Simulation summary

* Cu2ZnSiS4 (Pmn21), Ga substituting for Zn, 1 in 4: r2SCAN+D3(BJ) energy of substitution 1.7 eV
* ordered Ga0.5Al0.5As0.25Sb0.75 (Pm, #6), point defect Te_As (next to 1 Al and 3 Ga), 1 in 4: PBEsol (remark: doubtful) energy of substitution 0.5 eV
* Rb3RhH6 (Fm-3m, #225), point defect Cs_Rb (6-fold site), 1 in 12: r2SCAN energy of substitution 0.2 eV
* FeZrBr6 (C2/m, #12), point defect In_Fe, 1 in 4: rVV10 energy of substitution -0.5 eV
* NbMoB2 (Amm2, #38), vanadium-on-niobium substitution, 1 in 7: MACE-MPA-0 (machine-learned potential) energy of substitution 0.1 eV
* LaYIn6 (P4/mmm, #123), point defect K_La, 1 in 4: PBEsol energy of substitution 2.4 eV
* TiMoMn4 (F-43m, #216), point defect Fe_Mn, 1 in 16: r2SCAN+rVV10 energy of substitution 0.2 eV
* ordered Cd0.625Hg0.375S (P3m1, #156), point defect Te_S (site 3 of 8), 1 in 24: PET-OMAD-S (machine-learned potential) energy of substitution 0.5 eV